Simulation summary

wurtzite AlN (P63mc), Sr_Al, charge 0, spin 1/2, about Cs symmetry, nucleus: Al with 4 N at 1.87 to 1.90 Å, 3.2 Å from the atom with the most spin, mean of 2 alike by HSE06 hybrid DFT (remark: the isotropic part lacks core polarization) → isotropic ²⁷Al hyperfine coupling a 1.07 MHz, axial ²⁷Al hyperfine coupling b (A∥ = a + 2b) 0.52 MHz
alpha-Al2O3 (R-3c), (Ga_Al–C_Al) defect complex, charge +2, spin 1/2, about C1 symmetry, nucleus: Al with 6 O at 1.83 to 1.97 Å, 1.86 Å from the atom with the most spin by r2SCAN on HSE06 geometries (remark: the isotropic part lacks core polarization) → isotropic ²⁷Al hyperfine coupling a -24.0 MHz, axial ²⁷Al hyperfine coupling b (A∥ = a + 2b) 0.92 MHz